Task: estimate the r2SCAN result for non-crystalline N₀.₄Si₀.₃₆W₀.₂₄ (remark: a learned potential made the glass; the alloy has partly unmixed).
Answer: density 7.63 g/cm3

Task: estimate the r2SCAN+rVV10 result for amorphous ZrO2 (remark: a learned potential made the glass).
Answer: density 5.54 g/cm3

Q: What does r2SCAN+rVV10 give for non-crystalline Te₀.₅₃Sb₀.₂₉As₀.₁₈ (remark: a learned potential made the glass)?
A: The density is 5.800 g/cm3, the modulus of elasticity is 23.774 GPa, the average CN is 2.633, the average bond length is 2.807 Å and the energy of formation is 0.041 eV per atom.

Task: estimate the r2SCAN+rVV10 result for amorphous Al45Ti30Hf25 oxide (remark: a learned potential made the glass).
Answer: density 5.24 g/cm3

Q: What does r2SCAN give for a-Fe₀.₆₇B₀.₂₅Hf₀.₀₈ (remark: a learned potential made the glass)?
A: The density is 8.29 g/cm3.

Task: estimate the r2SCAN+rVV10 result for non-crystalline hafnium aluminum lanthanum oxynitride (Hf₀.₅Al₀.₂₅La₀.₂₅O₁.₄₇₆N₀.₁₈₂) (remark: a learned potential made the glass).
Answer: density 7.395 g/cm3, modulus of elasticity 125.140 GPa, average cation coordination number 5.886, average bond length 2.174 Å and energy of formation -3.382 eV per atom

Task: estimate the r2SCAN+rVV10 result for non-crystalline Zr₀.₆₃Si₀.₂₃Ba₀.₁₄O₁.₈₆ (remark: a learned potential made the glass).
Answer: density 4.752 g/cm3, modulus of elasticity 95.910 GPa, average cation coordination number 5.995, average bond length 2.188 Å and energy of formation -3.464 eV per atom

Q: What does r2SCAN+rVV10 give for non-crystalline S₀.₂₈Te₀.₂₆Sb₀.₂₄Se₀.₂₂ (remark: a learned potential made the glass)?
A: The density is 4.83 g/cm3.

Task: estimate the r2SCAN+rVV10 result for non-crystalline ZrSiHfOx (Zr:Si:Hf = 51:35:14) (remark: a learned potential made the glass).
Answer: density 4.89 g/cm3

Q: What does a learned potential give for non-crystalline silicon tantalum oxynitride (Si₀.₈₃Ta₀.₁₇O₁.₇₃₁N₀.₂₃₆)?
A: The density is 3.218 g/cm3, the number density is 67.580 atoms/nm³ and the average cation coordination number is 4.162.

Q: What does r2SCAN+rVV10 give for non-crystalline In₀.₆Ge₀.₂₆Sn₀.₁₄O₁.₇ (remark: a learned potential made the glass)?
A: The density is 6.31 g/cm3.

Task: estimate the r2SCAN+rVV10 result for non-crystalline Al₀.₄₆Si₀.₃₈Hf₀.₁₆O₁.₇₇ (remark: a learned potential made the glass).
Answer: density 3.89 g/cm3